Simulation summary

rev-vdW-DF2 run on SiO2 (amorphous, surface OH: 4.1 nm⁻²), band of the O-H stretch of hydrogen-bonded OH bonded to Si (the lower in wavenumber of 2 such; one mode per cell) at the reacting site after the step O-H* + O-Ru(C5H5)* → (O)2Ru* + CpH (earlier: RuCp2 binds at O-H and loses Cp as CpH), slab model with a cell area of 1.5 nm² (remark: one small patch, and a learned potential made the glass; the product may have lower forms) finished: mean bond distance of the stretching bonds = 0.991 Å